At the PBE0 level, N$_{\mathrm{O}}$ in tetragonal CdBeO$_2$ (space group I$\bar{4}$2d, no. 122) (doped with 3.12% nitrogen) shows a calculated width of the largest electronic gap close to E$_F$ of 2.838 eV, a calculated highest occupied to lowest unoccupied eigenvalue gap of 2.838 eV, a total spin moment m$_s$ of the cell of 1 μB and a maximum atom-resolved spin moment of 0.556 μB.
At the DFT-LDA level, tetragonal Ba$_4$SbTe$_2$Cl (space group I4/mmm, no. 139) (remark: doubtful: it includes the strain energy of another functional's geometry) shows a heat of formation of -1.71 eV per atom.
According to HSE, Ag$_{\mathrm{Rh}}$ in hexagonal In$_9$Rh$_2$Ba (space group P6/mmm, no. 191) (substituted fraction x = 1/4) has an energy of substitution of 2.61 eV.
At the r2SCAN+rVV10 level, tetragonal Ir$_5$Sc$_4$Y (space group P4/mmm, no. 123) shows an average volume per atom of 17.0 Å3/atom.
According to mBEEF, a neutral Te-on-S antisite in Mg4STe3 (space group Pmm2) (32-atom cell, from the pure elements) has a defect formation energy of 1.03 eV.
At the GGA-PBEsol level, Co3NiCu2 (space group Pm) shows a DOS within ~0.4 eV of E$_F$ of 1.131 states/eV per atom, a degree of spin polarisation around E$_F$ of -69.53 %, a Voigt–Reuss–Hill shear modulus of 87.87 GPa, an E$_{VRH}$ of 231.1 GPa, a maximum atom-resolved spin moment of 1.707 μB and a Hill-averaged Poisson ratio of 0.315.
According to GGA-PBEsol, neutral V$_{\mathrm{Te}}$ in hexagonal In$_3$Y$_{10}$Te$_3$ (space group P$\bar{6}$2m, no. 189) (periodic cell with 32 atoms) has a DOS within ~0.4 eV of E$_F$ of 0.913 states/eV per atom.
According to HSEsol, a (11$\bar{2}$0)-oriented surface of hexagonal V$_4$N$_2$PAs (space group P$\bar{6}$m2, no. 187) (film thickness 4.5 Å) has a calculated VBM–CBM gap of 0.00 eV.
According to MS1, monoclinic Ir$_2$La$_5$ (space group C2/c, no. 15) has a DOS within ~0.4 eV of E$_F$ of 1.035 states/eV per atom.
According to HSE, a neutral Sc vacancy (site 3 of 5) in Sc7AlN8 (space group P2/m) (32-atom cell) has a calculated width of the largest electronic gap close to E$_F$ of 0.623 eV, a calculated highest occupied to lowest unoccupied eigenvalue gap of 0.000 eV and a maximum atom-resolved spin moment of 0.460 μB.
According to r²SCAN, a (1 0 0)-oriented surface of orthorhombic Al$_3$CuPt$_4$ (space group Fmmm, no. 69) (film thickness 4.0 Å) has a DOS within ~0.2 eV of E$_F$ of 0.412 states/eV per atom.
At the GGA-PBEsol level, a (0 1 0)-oriented surface of monoclinic Al$_3$InAs$_3$Sb (space group Cm, no. 8) (film thickness 8.3 Å) shows an IP of 5.19 eV.
According to GGA-PBEsol, Zn substituting for Li in LiMgH3 (space group R-3) (1 in 8) (remark: doubtful) has a total spin moment m$_s$ of the cell of 0.349 μB and a maximum atom-resolved spin moment of 0.069 μB.
At the HSE level, monoclinic SnCdPb$_3$Te$_5$ (space group Cm, no. 8) shows a calculated direct band gap of 0.955 eV.
According to DFT-LDA, a (1 0 0)-oriented surface of tetragonal K$_3$OBr (space group P4/mbm, no. 127) (film thickness 10.9 Å) has a calculated VBM–CBM gap of 0.78 eV.
According to r2SCAN+SOC, tetragonal Mg$_4$Sr (space group I4/m, no. 87) has a DOS within ~0.2 eV of E$_F$ of 0.440 states/eV per atom.
At the r2SCAN+rVV10 level, a (0 1 0)-oriented surface of monoclinic CuAgBa$_2$ (space group P2$_1$/m, no. 11) (film thickness 6.9 Å) shows a DOS within ~0.2 eV of E$_F$ of 0.792 states/eV per atom.
According to r²SCAN, neutral V$_{\mathrm{N}}$ (site 4 of 4) in monoclinic Nb$_3$Ti$_4$N$_7$ (space group C2/m, no. 12) (42-atom simulation cell, with respect to the elemental phases) has a defect formation energy of 2.58 eV.
According to PET-OMat-S (machine-learned potential), Sb$_{\mathrm{Sn}}$ in triclinic Sn$_2$Pb$_5$Se$_7$ (space group P$\bar{1}$, no. 2) (substituted fraction x = 1/4) has an energy of substitution of 0.73 eV.
At the r²SCAN level, Pb substituting for Sn in CrRh6Sn (space group P4/mmm) (1 in 4) shows a DOS within ~0.4 eV of E$_F$ of 0.873 states/eV per atom, a degree of spin polarisation around E$_F$ of 21.10 %, a total spin moment m$_s$ of the cell of 4.141 μB and a maximum atom-resolved spin moment of 2.369 μB.
At the PET-OMAD-S (machine-learned potential) level, neutral V$_{\mathrm{Y}}$ in tetragonal NbTiY$_2$Ge$_2$ (space group P$\bar{4}$m2, no. 115) (24-atom simulation cell, with respect to the elemental phases) shows a defect formation energy of 3.26 eV.
At the GGA-PBEsol level, a (1 0 0)-oriented surface of tetragonal MoVN (space group P4/nmm, no. 129) (film thickness 4.3 Å) shows a work function Φ of 4.12 eV.
At the WC level, a (0 0 1)-oriented surface of monoclinic W$_3$Ta$_2$Si$_{10}$ (space group C2/m, no. 12) (film thickness 10.2 Å) shows a work function Φ of 4.18 eV.
According to DFT-LDA, monoclinic ordered TaSe$_{1.5}$S$_{1.5}$ (space group Pm, no. 6) has a DOS within ~0.4 eV of E$_F$ of 0.204 states/eV per atom.